Computed values

| formula | space group | case | theory | remark | result |
|---|---|---|---|---|---|
| orthorhombic Ba₂Si | Pnma | substitutional phosphorus impurity at the silicon site | DFT-HSE06 | further charges may be stable | ε(+1/0) − Ev 0.30 eV; Ec − ε(+1/0) 0.00 eV |
| Cu2CdSiTe2S2 | Fmm2 | Cu vacancy, in the growth that favours it most | r2SCAN with HSE06 band edges | - | formation energy with the Fermi level at midgap 0.05 eV |
| C54 TiSi₂ | - | titanium-vacancy-assisted migration of titanium-site palladium | DFT-r2SCAN | - | energy barrier for three-dimensional migration 4.36 eV; energy of the highest saddle point for an impurity jump 2.03 eV |
| NaZr2AsTe2 | R-3m | (0001) surface, ending in half a plane of Na over Te | r2SCAN+rVV10 | - | direction-averaged surface stress (tensile positive) 0.1 N/m |